Simulation summary

hexagonal Al3 Lu1 Se6 in #177
functional: r²SCAN+rVV10
formation energy: -1.21 eV per atom